GaB4N4 in P-6m2
functional: r2SCAN+rVV10
contrast of the reflectance between polarisations at 1550 nm: 80 points

ZnB4N4 in P-6m2
functional: r2SCAN+rVV10
contrast of the reflectance between polarisations at 1550 nm: 26 points

niobium dioxide in Pbcn
functional: r2SCAN+rVV10
contrast of the reflectance between polarisations at 1550 nm: 19 points

Na5Sn2Bi in P4/mmm
functional: r2SCAN+rVV10
contrast of the reflectance between polarisations at 1550 nm: 48 points

Na2H in Ibam
functional: r2SCAN+rVV10
contrast of the reflectance between polarisations at 1550 nm: 64 points

Cs2Au in Pbcn, wavelength: 1550, thickness: 10
functional: r²SCAN
contrast of the reflectance between polarisations at 1550 nm: 4 points